{"formula": "CH₃NCH₂ adsorbed on the (111) facet of NiSi₂ with Si as the terminating layer", "xc": "rev-vdW-DF2", "change in zero-point vibrational energy (ZPVE) upon adsorption [eV]": 0.05, "net Bader charge of the adsorbate [e]": -1.24, "adsorbate-induced work function change, one adsorbate per 1.15 nm² [eV]": -0.40, "ω_max of the adsorbate (harmonic) [cm-1]": 2988}
{"formula": "SiHCl₃ adsorbed on the (101̄2) facet of TaSi₂ with Si as the terminating layer", "xc": "rev-vdW-DF2", "remark": "some starts fell apart, so it may be short-lived", "change in zero-point vibrational energy (ZPVE) upon adsorption [eV]": 0.02, "net Bader charge of the adsorbate [e]": -0.04, "adsorbate-induced work function change, one adsorbate per 1.53 nm² [eV]": -0.26, "ω_max of the adsorbate (harmonic) [cm-1]": 2236}
{"formula": "AlH₃ adsorbed on the (110) facet of Al₃Ti with Al as the terminating layer", "xc": "rev-vdW-DF2", "change in zero-point vibrational energy (ZPVE) upon adsorption [eV]": 0.08, "net Bader charge of the adsorbate [e]": -1.10, "adsorbate-induced work function change, one adsorbate per 1.4 nm² [eV]": 0.24, "ω_max of the adsorbate (harmonic) [cm-1]": 1830}
{"formula": "CH₃NCH₂ adsorbed on the (100) facet of RuAl with Al as the terminating layer", "xc": "rev-vdW-DF2", "change in zero-point vibrational energy (ZPVE) upon adsorption [eV]": 0.02, "net Bader charge of the adsorbate [e]": -1.60, "adsorbate-induced work function change, one adsorbate per 1.07 nm² [eV]": 0.09, "ω_max of the adsorbate (harmonic) [cm-1]": 2946}
{"formula": "HBr on the Si-terminated C49-TiSi₂(021) surface (a < c < b)", "xc": "rev-vdW-DF2", "remark": "some starts fell apart, so it may be short-lived", "change in zero-point vibrational energy (ZPVE) upon adsorption [eV]": 0.02, "net Bader charge of the adsorbate [e]": -0.08, "adsorbate-induced work function change, one adsorbate per 1.36 nm² [eV]": 0.18, "ω_max of the adsorbate (harmonic) [cm-1]": 1912}
{"formula": "Al(Me-AMD)(CH₃)₂ adsorbed on Al/Sc-terminated Al₃Sc(111)", "case": "Me-amd: N,N'-dimethylacetamidinate", "xc": "rev-vdW-DF2", "change in zero-point vibrational energy (ZPVE) upon adsorption [eV]": 0.06, "net Bader charge of the adsorbate [e]": -0.67, "adsorbate-induced work function change, one adsorbate per 1.16 nm² [eV]": -0.83, "ω_max of the adsorbate (harmonic) [cm-1]": 3085}
{"formula": "HCHO adsorbed on Mo(321)", "xc": "rev-vdW-DF2", "change in zero-point vibrational energy (ZPVE) upon adsorption [eV]": 0.04, "net Bader charge of the adsorbate [e]": -0.99, "adsorbate-induced work function change, one adsorbate per 1.11 nm² [eV]": -0.05, "ω_max of the adsorbate (harmonic) [cm-1]": 2944}
{"formula": "N2 adsorbed on Si-terminated ZrSi2(021) (axes c < a < b)", "xc": "rev-vdW-DF2", "change in zero-point vibrational energy (ZPVE) upon adsorption [eV]": 0.05, "net Bader charge of the adsorbate [e]": -0.21, "adsorbate-induced work function change, one adsorbate per 0.92 nm² [eV]": -0.04, "ω_max of the adsorbate (harmonic) [cm-1]": 2187}
{"formula": "SiBr₄ adsorbate on the Si termination of TiSi(210) (axis convention b < c < a)", "xc": "rev-vdW-DF2", "change in zero-point vibrational energy (ZPVE) upon adsorption [eV]": 0.01, "net Bader charge of the adsorbate [e]": -0.15, "adsorbate-induced work function change, one adsorbate per 0.97 nm² [eV]": -0.35, "ω_max of the adsorbate (harmonic) [cm-1]": 462}
{"formula": "SiI3N(CH3)2 adsorbed on Si-terminated Mo3Si(110)", "xc": "rev-vdW-DF2", "remark": "an adsorbate has partly split", "change in zero-point vibrational energy (ZPVE) upon adsorption [eV]": 0.01, "net Bader charge of the adsorbate [e]": -0.84, "adsorbate-induced work function change, one adsorbate per 1.35 nm² [eV]": 0.00, "ω_max of the adsorbate (harmonic) [cm-1]": 3069}
{"formula": "CH₃ adsorbed on Ni-terminated δ-Ni₂Si(100) (axes b < a < c)", "xc": "rev-vdW-DF2", "change in zero-point vibrational energy (ZPVE) upon adsorption [eV]": 0.15, "net Bader charge of the adsorbate [e]": -0.57, "adsorbate-induced work function change, one adsorbate per 1.05 nm² [eV]": -0.28, "ω_max of the adsorbate (harmonic) [cm-1]": 3043}
{"formula": "SiI₄ on the silicon-terminated PtSi(011) surface, Miller index referred to axes b < a < c", "xc": "rev-vdW-DF2", "remark": "a pose with a barely broken bond is lower; some starts fell apart, so it may be short-lived", "change in zero-point vibrational energy (ZPVE) upon adsorption [eV]": 0.01, "net Bader charge of the adsorbate [e]": -0.02, "adsorbate-induced work function change, one adsorbate per 1.58 nm² [eV]": -0.16, "ω_max of the adsorbate (harmonic) [cm-1]": 384}
{"formula": "CH3 adsorbed on Si-terminated hexagonal MoSi2(10-11)", "xc": "rev-vdW-DF2", "change in zero-point vibrational energy (ZPVE) upon adsorption [eV]": 0.16, "net Bader charge of the adsorbate [e]": -0.61, "adsorbate-induced work function change, one adsorbate per 1.07 nm² [eV]": -0.36, "ω_max of the adsorbate (harmonic) [cm-1]": 3025}
{"formula": "W(CH3)6 adsorbed on Si-terminated tetragonal WSi2(112)", "xc": "rev-vdW-DF2", "change in zero-point vibrational energy (ZPVE) upon adsorption [eV]": 0, "net Bader charge of the adsorbate [e]": -0.08, "adsorbate-induced work function change, one adsorbate per 1.24 nm² [eV]": 0.03, "ω_max of the adsorbate (harmonic) [cm-1]": 3048}
{"formula": "HCHO on the silicon-terminated IrSi(011) surface, Miller index referred to axes b < a < c", "xc": "rev-vdW-DF2", "change in zero-point vibrational energy (ZPVE) upon adsorption [eV]": 0.11, "net Bader charge of the adsorbate [e]": -0.90, "adsorbate-induced work function change, one adsorbate per 1.57 nm² [eV]": 0.09, "ω_max of the adsorbate (harmonic) [cm-1]": 2980}
{"formula": "BH₂OC(CF₃)(CHC(CF₃)(O))(ads) on Ir(211)", "xc": "rev-vdW-DF2", "remark": "a bond is so stretched that an adsorbate may be little more than its pieces; some starts fell apart, so it may be short-lived", "change in zero-point vibrational energy (ZPVE) upon adsorption [eV]": -0.12, "net Bader charge of the adsorbate [e]": -0.29, "adsorbate-induced work function change, one adsorbate per 1.82 nm² [eV]": 0.14, "ω_max of the adsorbate (harmonic) [cm-1]": 3035}